Relaxed structures from a DFT study of CF4 adsorbed on bare Al(111)

They can include metastable forms and reference structures, such as a clean host or a free molecule. Learned potentials proposed many of the starting structures, and made any amorphous part.

A slab (Al64CF4), relaxed in r2SCAN+rVV10 with the first 32 atoms held:
69
Lattice="11.281 0 0 -5.6405 9.7697 0 0 0 24" pbc="T T F"
Al 0 1.628 5
Al 2.82 1.628 5
Al 5.641 1.628 5
Al 8.461 1.628 5
Al -1.41 4.071 5
Al 1.41 4.071 5
Al 4.23 4.071 5
Al 7.051 4.071 5
Al -2.82 6.513 5
Al 0 6.513 5
Al 2.82 6.513 5
Al 5.641 6.513 5
Al -4.23 8.956 5
Al -1.41 8.956 5
Al 1.41 8.956 5
Al 4.23 8.956 5
Al 1.41 0.814 7.303
Al 4.23 0.814 7.303
Al 7.051 0.814 7.303
Al 9.871 0.814 7.303
Al 0 3.257 7.303
Al 2.82 3.257 7.303
Al 5.641 3.257 7.303
Al 8.461 3.257 7.303
Al -1.41 5.699 7.303
Al 1.41 5.699 7.303
Al 4.23 5.699 7.303
Al 7.051 5.699 7.303
Al -2.82 8.141 7.303
Al 0 8.141 7.303
Al 2.82 8.141 7.303
Al 5.641 8.141 7.303
Al 2.807 0.008 9.626
Al 5.625 0.009 9.621
Al 8.449 0.009 9.619
Al 11.269 0.008 9.624
Al 1.397 2.449 9.624
Al 4.217 2.45 9.625
Al 7.037 2.451 9.624
Al 9.858 2.45 9.623
Al -0.014 4.891 9.62
Al 2.808 4.89 9.62
Al 5.628 4.892 9.625
Al 8.447 4.893 9.624
Al -1.426 7.336 9.622
Al 1.396 7.335 9.613
Al 4.22 7.335 9.619
Al 7.038 7.335 9.625
Al -0.018 6.524 11.94
Al 2.803 6.523 11.934
Al 1.392 8.966 11.938
Al -0.018 1.639 11.953
Al 2.802 1.639 11.957
Al 5.622 1.639 11.956
Al 8.442 1.639 11.952
Al -1.429 4.082 11.952
Al 1.392 4.082 11.951
Al 4.212 4.082 11.956
Al 7.032 4.081 11.957
Al -2.838 6.524 11.957
Al 5.622 6.524 11.956
Al -4.249 8.966 11.957
Al -1.428 8.966 11.957
Al 4.212 8.966 11.95
F 2.706 6.632 15.508
F 1.685 8.54 15.54
F 0.544 6.702 15.55
C 1.653 7.289 15.974
F 1.679 7.28 17.297

A slab (Al64CF4), relaxed in r2SCAN+rVV10 with the first 32 atoms held:
69
Lattice="11.281 0 0 -5.6405 9.7697 0 0 0 24" pbc="T T F"
Al 0 1.628 5
Al 2.82 1.628 5
Al 5.641 1.628 5
Al 8.461 1.628 5
Al -1.41 4.071 5
Al 1.41 4.071 5
Al 4.23 4.071 5
Al 7.051 4.071 5
Al -2.82 6.513 5
Al 0 6.513 5
Al 2.82 6.513 5
Al 5.641 6.513 5
Al -4.23 8.956 5
Al -1.41 8.956 5
Al 1.41 8.956 5
Al 4.23 8.956 5
Al 1.41 0.814 7.303
Al 4.23 0.814 7.303
Al 7.051 0.814 7.303
Al 9.871 0.814 7.303
Al 0 3.257 7.303
Al 2.82 3.257 7.303
Al 5.641 3.257 7.303
Al 8.461 3.257 7.303
Al -1.41 5.699 7.303
Al 1.41 5.699 7.303
Al 4.23 5.699 7.303
Al 7.051 5.699 7.303
Al -2.82 8.141 7.303
Al 0 8.141 7.303
Al 2.82 8.141 7.303
Al 5.641 8.141 7.303
Al 2.806 0.008 9.625
Al 5.627 0.008 9.623
Al 8.448 0.007 9.623
Al 11.268 0.007 9.625
Al 1.398 2.449 9.624
Al 7.036 2.45 9.622
Al 9.858 2.447 9.619
Al 4.217 2.45 9.624
Al -0.011 4.892 9.615
Al 2.809 4.892 9.624
Al 5.626 4.893 9.625
Al 8.445 4.893 9.617
Al -1.425 7.337 9.618
Al 1.399 7.336 9.62
Al 4.218 7.335 9.625
Al 7.036 7.336 9.624
Al 8.442 1.639 11.95
Al -1.428 4.081 11.933
Al 1.392 4.081 11.95
Al -2.84 6.524 11.946
Al -0.018 6.524 11.937
Al -0.019 1.639 11.955
Al 2.802 1.639 11.957
Al 5.622 1.639 11.954
Al 4.212 4.081 11.957
Al 7.032 4.082 11.952
Al 2.801 6.523 11.955
Al 5.621 6.524 11.958
Al -4.249 8.966 11.958
Al -1.429 8.966 11.952
Al 1.391 8.966 11.951
Al 4.211 8.966 11.955
F -1.835 4.43 15.514
F 0.21 5.134 15.542
F -1.422 6.553 15.547
C -1.019 5.367 15.976
F -1.032 5.348 17.299

A slab (Al64CF4), relaxed in r2SCAN+rVV10 with the first 32 atoms held:
69
Lattice="11.281 0 0 -5.6405 9.7697 0 0 0 24" pbc="T T F"
Al 0 1.628 5
Al 2.82 1.628 5
Al 5.641 1.628 5
Al 8.461 1.628 5
Al -1.41 4.071 5
Al 1.41 4.071 5
Al 4.23 4.071 5
Al 7.051 4.071 5
Al -2.82 6.513 5
Al 0 6.513 5
Al 2.82 6.513 5
Al 5.641 6.513 5
Al -4.23 8.956 5
Al -1.41 8.956 5
Al 1.41 8.956 5
Al 4.23 8.956 5
Al 1.41 0.814 7.303
Al 4.23 0.814 7.303
Al 7.051 0.814 7.303
Al 9.871 0.814 7.303
Al 0 3.257 7.303
Al 2.82 3.257 7.303
Al 5.641 3.257 7.303
Al 8.461 3.257 7.303
Al -1.41 5.699 7.303
Al 1.41 5.699 7.303
Al 4.23 5.699 7.303
Al 7.051 5.699 7.303
Al -2.82 8.141 7.303
Al 0 8.141 7.303
Al 2.82 8.141 7.303
Al 5.641 8.141 7.303
Al 2.806 0.008 9.623
Al 5.627 0.009 9.619
Al 8.449 0.008 9.62
Al 11.269 0.007 9.624
Al 1.398 2.449 9.624
Al 4.217 2.45 9.624
Al 9.858 2.449 9.622
Al 7.037 2.45 9.623
Al -0.013 4.889 9.617
Al 2.809 4.891 9.623
Al 5.628 4.892 9.624
Al 8.447 4.892 9.622
Al -1.426 7.335 9.617
Al 1.4 7.334 9.614
Al 4.219 7.334 9.623
Al 7.037 7.335 9.624
Al 8.442 1.638 11.95
Al -1.429 4.08 11.948
Al -0.018 6.522 11.929
Al -1.429 8.965 11.946
Al 1.392 8.965 11.94
Al -0.018 1.638 11.954
Al 2.802 1.638 11.956
Al 5.622 1.638 11.954
Al 1.392 4.08 11.953
Al 4.212 4.08 11.957
Al 7.032 4.08 11.954
Al -2.838 6.523 11.953
Al 2.802 6.522 11.95
Al 5.622 6.523 11.957
Al -4.249 8.965 11.957
Al 4.212 8.965 11.953
F -0.138 6.3 15.529
F 1.446 7.771 15.567
F -0.62 8.405 15.643
C 0.239 7.471 16.021
F 0.268 7.405 17.341

A slab (Al64CF4), relaxed in r2SCAN+rVV10 with the first 32 atoms held:
69
Lattice="11.281 0 0 -5.6405 9.7697 0 0 0 24" pbc="T T F"
Al 0 1.628 5
Al 2.82 1.628 5
Al 5.641 1.628 5
Al 8.461 1.628 5
Al -1.41 4.071 5
Al 1.41 4.071 5
Al 4.23 4.071 5
Al 7.051 4.071 5
Al -2.82 6.513 5
Al 0 6.513 5
Al 2.82 6.513 5
Al 5.641 6.513 5
Al -4.23 8.956 5
Al -1.41 8.956 5
Al 1.41 8.956 5
Al 4.23 8.956 5
Al 1.41 0.814 7.303
Al 4.23 0.814 7.303
Al 7.051 0.814 7.303
Al 9.871 0.814 7.303
Al 0 3.257 7.303
Al 2.82 3.257 7.303
Al 5.641 3.257 7.303
Al 8.461 3.257 7.303
Al -1.41 5.699 7.303
Al 1.41 5.699 7.303
Al 4.23 5.699 7.303
Al 7.051 5.699 7.303
Al -2.82 8.141 7.303
Al 0 8.141 7.303
Al 2.82 8.141 7.303
Al 5.641 8.141 7.303
Al 2.807 0.007 9.625
Al 5.627 0.008 9.624
Al 8.448 0.007 9.623
Al 11.268 0.006 9.624
Al 1.398 2.448 9.62
Al 4.218 2.45 9.625
Al 9.857 2.448 9.618
Al 7.036 2.45 9.624
Al -0.013 4.893 9.613
Al 2.81 4.893 9.621
Al 5.627 4.893 9.625
Al 8.445 4.894 9.621
Al -1.425 7.337 9.622
Al 1.398 7.336 9.62
Al 4.218 7.335 9.624
Al 7.037 7.335 9.626
Al -1.429 4.081 11.935
Al 1.392 4.081 11.937
Al -0.019 6.524 11.938
Al -0.018 1.639 11.951
Al 2.802 1.639 11.957
Al 5.622 1.639 11.956
Al 8.442 1.639 11.951
Al 4.212 4.081 11.957
Al 7.032 4.081 11.956
Al -2.839 6.523 11.956
Al 2.801 6.523 11.952
Al 5.622 6.524 11.957
Al -4.249 8.966 11.957
Al -1.429 8.966 11.957
Al 1.391 8.966 11.951
Al 4.212 8.966 11.953
F -1.119 4.092 15.519
F 1.044 4.118 15.516
F -0.061 5.978 15.542
C -0.045 4.724 15.967
F -0.042 4.706 17.29

A slab (Al64CF4), relaxed in rev-vdW-DF2 with the first 32 atoms held:
69
Lattice="11.4311 0 0 -5.7155 9.8996 0 0 0 24.3192" pbc="T T F"
Al 0 1.65 5.066
Al 2.857 1.65 5.066
Al 5.716 1.65 5.066
Al 8.573 1.65 5.066
Al -1.429 4.125 5.066
Al 1.429 4.125 5.066
Al 4.286 4.125 5.066
Al 7.145 4.125 5.066
Al -2.857 6.6 5.066
Al 0 6.6 5.066
Al 2.857 6.6 5.066
Al 5.716 6.6 5.066
Al -4.286 9.075 5.066
Al -1.429 9.075 5.066
Al 1.429 9.075 5.066
Al 4.286 9.075 5.066
Al 1.429 0.825 7.4
Al 4.286 0.825 7.4
Al 7.145 0.825 7.4
Al 10.002 0.825 7.4
Al 0 3.3 7.4
Al 2.858 3.3 7.4
Al 5.716 3.3 7.4
Al 8.573 3.3 7.4
Al -1.429 5.775 7.4
Al 1.429 5.775 7.4
Al 4.286 5.775 7.4
Al 7.145 5.775 7.4
Al -2.857 8.249 7.4
Al 0 8.249 7.4
Al 2.858 8.249 7.4
Al 5.716 8.249 7.4
Al -1.421 2.466 9.746
Al 1.44 2.466 9.749
Al -2.853 4.945 9.75
Al 0.009 4.944 9.74
Al 1.439 7.421 9.749
Al 4.296 2.469 9.756
Al 7.151 2.469 9.754
Al 2.87 4.944 9.75
Al 5.724 4.944 9.756
Al -4.279 7.419 9.757
Al -1.423 7.421 9.751
Al 4.297 7.419 9.755
Al -5.706 9.892 9.755
Al -2.849 9.893 9.756
Al 0.008 9.895 9.754
Al 2.867 9.893 9.752
Al 0.02 1.636 12.12
Al 2.879 1.636 12.129
Al 5.736 1.636 12.128
Al 8.593 1.636 12.12
Al -1.41 4.111 12.098
Al 1.45 4.111 12.103
Al 4.307 4.111 12.129
Al 7.165 4.111 12.127
Al -2.837 6.586 12.126
Al 0.02 6.586 12.104
Al 2.878 6.586 12.123
Al 5.736 6.586 12.13
Al -4.266 9.061 12.13
Al -1.408 9.061 12.128
Al 1.449 9.061 12.121
Al 4.307 9.061 12.124
F -1.131 4.117 15.753
F 1.051 4.137 15.776
F -0.057 6.017 15.787
C -0.05 4.752 16.218
F -0.064 4.736 17.552

A slab (Al64CF4), relaxed in vdW-DF2 with the first 32 atoms held:
69
Lattice="11.5698 0 0 -5.7849 10.0198 0 0 0 24.6144" pbc="T T F"
Al 0 1.67 5.128
Al 2.892 1.67 5.128
Al 5.785 1.67 5.128
Al 8.678 1.67 5.128
Al -1.446 4.175 5.128
Al 1.446 4.175 5.128
Al 4.338 4.175 5.128
Al 7.231 4.175 5.128
Al -2.892 6.68 5.128
Al 0 6.68 5.128
Al 2.892 6.68 5.128
Al 5.785 6.68 5.128
Al -4.338 9.185 5.128
Al -1.446 9.185 5.128
Al 1.446 9.185 5.128
Al 4.338 9.185 5.128
Al 1.446 0.835 7.49
Al 4.338 0.835 7.49
Al 7.231 0.835 7.49
Al 10.124 0.835 7.49
Al 0 3.34 7.49
Al 2.892 3.34 7.49
Al 5.785 3.34 7.49
Al 8.678 3.34 7.49
Al -1.446 5.845 7.49
Al 1.446 5.845 7.49
Al 4.338 5.845 7.49
Al 7.231 5.845 7.49
Al -2.892 8.349 7.49
Al 0 8.349 7.49
Al 2.892 8.349 7.49
Al 5.785 8.349 7.49
Al -1.425 2.486 9.861
Al 1.473 2.486 9.866
Al 4.364 2.49 9.877
Al 7.252 2.491 9.873
Al -2.876 4.998 9.867
Al 0.024 4.997 9.852
Al 2.922 4.996 9.868
Al 5.808 4.996 9.878
Al -4.316 7.502 9.879
Al -1.427 7.505 9.869
Al 1.471 7.503 9.866
Al 4.364 7.5 9.876
Al -5.76 10.003 9.874
Al -2.869 10.005 9.877
Al 0.022 10.007 9.873
Al 2.915 10.005 9.87
Al -1.409 4.149 12.242
Al 1.487 4.149 12.25
Al 0.039 1.646 12.275
Al 2.933 1.646 12.291
Al 5.825 1.645 12.289
Al 8.716 1.646 12.276
Al 4.378 4.15 12.292
Al 7.271 4.15 12.288
Al -2.852 6.655 12.286
Al 0.039 6.656 12.253
Al 2.931 6.655 12.281
Al 5.824 6.655 12.293
Al -4.298 9.161 12.293
Al -1.406 9.16 12.289
Al 1.485 9.16 12.277
Al 4.377 9.161 12.282
F -1.129 4.155 15.917
F 1.078 4.18 15.931
F -0.047 6.079 15.947
C -0.035 4.799 16.383
F -0.044 4.783 17.732
